| Crystal | Symmetry | Method | Average volume per atom [Å3/atom] |
|---|---|---|---|
| palladium iridium telluride Pd₅IrTe₄ | C2, No. 5 | DFT-r2SCAN | 21.3 |